Computed values

compound; system; functional; remark; result
added hydrogen atom in amorphous Pd80Si20; in one cell, at the most stable site, with nearby atoms Pd 1.75, Pd 1.90, Pd 2.04, Pd 2.19, Pd 2.23 Å away, without zero-point energy; RPBE on rescaled r2SCAN geometries; "the same calculation in r2SCAN missed its lab check on diffusion barriers; a learned potential made the glass"; solution energy at the most stable site (per atom, from H2 gas) 0.05 eV
beryllium-doped HfO2, monoclinic P21/c polymorph, 9.38% cation-site substitution, 4.69% of O sites vacant as compensation; zero stress, one Hf29Be3O61 special quasirandom structure (SQS); r2SCAN+rVV10; not checked against measurements; mean optical permittivity 4.34
the gas-phase dissociation AlH(SiMe3) → AlH + SiMe3; -; CCSD(T)//ωB97X-D3(BJ); not checked against measurements; bond dissociation energy at 0 K 1.50 eV
gaseous MoCp2H2⁻; doublet, anion of: bis(cyclopentadienyl)dihydridomolybdenum; ωB97X-D3(BJ); the ion is at best metastable; zero-point energy 4.926 eV
gas-phase dissociative ionization e⁻ + Ga(NEt2)3 → Ga(NEt2)2 + NEt2⁺ (rearranged) + 2 e⁻; -; B2GP-PLYP-D3(BJ)//ωB97X-D3(BJ); not checked against measurements; thermochemical threshold energy at 0 K 8.30 eV
reaction iPr-dad* → CH3CH(CH3)NCHCH* + CH3CH(CH3)N* on Si-terminated NiSi2(111); iPr-dad: 1,4-diisopropyl-1,4-diazabutadiene; harmonic transition-state theory on RPBE//rev-vdW-DF2; -; "log10 of the forward rate constant in s⁻¹ (200 °C) -4.0; log10 of the forward rate constant in s⁻¹ (300 °C) -1.1; log10 of the forward rate constant in s⁻¹ (400 °C) 0.9; log10 of the backward rate constant in s⁻¹ (300 °C, per site at unit coverages) 2.0; log10 of the reaction probability per collision from the gas (300 °C) -13.2"
amorphous SiO2 with 4.1 OH/nm²; reaction O-H* + SiH4 → O-SiH3* + H2 (first ligand exchange), surface cell area 1.45 nm²; r2SCAN+rVV10; "not checked against measurements; one patch of a glass that a learned potential made"; "adsorption energy before reaction (negative if bound) -0.33 eV; reaction energy (from the separated reactants to the separated products) -0.83 eV; reaction energy (from the separated reactants to the separated products, at the best site found) -0.98 eV; reaction energy (from the separated reactants to the adsorbed products, before desorption) -0.86 eV; desorption energy of the gaseous product 0.03 eV"
reaction Ru(CH2CHCH2)2(cod)* → Ru(CH2CHCH2)(CH2CCH2)(cod)* + H* on Ru(0001); cod: 1,5-cyclooctadiene; harmonic transition-state theory on rev-vdW-DF2; "this method missed its lab check on barriers; it probably has a faster way to split"; "log10 of the forward rate constant in s⁻¹ (200 °C) 11.9; log10 of the forward rate constant in s⁻¹ (300 °C) 12.1; log10 of the forward rate constant in s⁻¹ (400 °C) 12.3; log10 of the reaction probability per collision from the gas (300 °C) 0.0"